Computed values

We ran HSE06 on r2SCAN geometries on an In atom (bonded to 6 O; 3.90 Å from the defect) (the higher in coupling of 2 such) at an O vacancy holding one H (charge -1; as H on metal; the missing O was bonded to 1 In, 1 Ga and 1 Zn; nearest metals In at 1.7 Å, Ga at 1.8 Å, Zn at 2.1 Å, Zn at 2.8 Å and Ga at 3.1 Å) in a-InGaZnO₄ (cooling rate 3 K/ps) (remark: such values missed their lab check, which had only other elements; a learned potential made the glass; metals trap two of the electrons, and in HSE06 such forms are almost never as stable as charge +1) and found that its quadrupole coupling C_Q of ¹¹⁵In is 232 MHz.